DFT results

Sr2TeI2 in P-3m1, No. 164 / HSE06+BSE / E_B of the lowest-lying direct exciton 0.580 eV / energy of the first bright exciton 3.496 eV / photon energy at which the absorption coefficient reaches 10 μm⁻¹ 3.340 eV / optical reflectivity at a wavelength of 589 nm 16.59 % / index of refraction n for 589 nm light 2.375
Ga3PdCa3Ge2 in P-62m, No. 189, (0001)-plane biaxial strain: +2% / DFT-LDA / D(E) averaged from about 0.2 eV below to about 0.2 eV above E_F 0.321 states/eV per atom